formula	method	Δz of Ni from the topmost clean-surface atoms (positive outward) [Å]	off-site relaxation distance of nickel [Å]	nearest-neighbor Ni–Mo distance [Å]	q_Bader(Ni) [e]	max. host atom displacement [Å]
single Ni dopant replacing a host atom 2.5 Å under the Mo(111) surface	rev-vdW-DF2	-2.58	0.13	2.56	-0.39	0.05